| Formula | Symmetry | Case | Functional | Result |
|---|---|---|---|---|
| YPdAs₂(100) surface | P4/nmm | 12.0 Å film | TM | mean density of states in a window of roughly ±0.2 eV centred on EF 0.557 states/eV per atom |
| SrIrIn₂ | Cmcm | - | DFT-r2SCAN | mean density of states in a window of roughly ±0.2 eV centred on EF 0.477 states/eV per atom |
| Hf₂Mn₃Ge(101̄0) surface | P6₃/mmc | 8.5 Å film | DFT-HSE06 | mean density of states in a window of roughly ±0.2 eV centred on EF 0.530 states/eV per atom; spin polarization P close to the Fermi level -36.23 %; max. atomic spin moment ms 4.123 μ_B |
| CoPd₂(110) surface | Immm | 10.9 Å film | DFT-r2SCAN | mean density of states in a window of roughly ±0.2 eV centred on EF 0.703 states/eV per atom; spin polarization P close to the Fermi level -56.51 %; max. atomic spin moment ms 2.284 μ_B |